Computed values

crystal & symmetry & method & remark & top zone-centre optical mode [cm⁻¹] \\
\hline
Ti5SrO11 & P21/c, monoclinic & r2SCANh & without LO-TO splitting & 873 \\
ZnBeTe2 & I-42d & r2SCANh & without LO-TO splitting & 468 \\
ZnBeO2 & I-42d & r2SCANh & without LO-TO splitting & 729 \\
AlTaO4 (aluminum tantalate) & Pbcn, orthorhombic & hybrid DFT (HSE06) & without LO-TO splitting & 879 \\
Mg3CaSiN4 & I41/a, tetragonal & r2SCANh & without LO-TO splitting & 897 \\
Zn4SeS3 & Pmn21, orthorhombic & HSEsol & without LO-TO splitting & 338 \\
delta-strontium metasilicate & - & DFT (r2SCAN) & without LO-TO splitting & 1036 \\
SrSn3Se4 & R3m & HSEsol & without LO-TO splitting & 172 \\
hexagonal perovskite Nb4Ba5O15 & - & hybrid DFT (HSE06) & without LO-TO splitting & 872 \\
SrTi6O13 & P-1 & r2SCANh & without LO-TO splitting & 869 \\
Dy2Pt2O7 & Fd-3m & PBE0 & without LO-TO splitting & 732 \\
SrZrO3 (strontium zirconate) & Cmcm, orthorhombic & hybrid DFT (HSE06) & without LO-TO splitting & 810 \\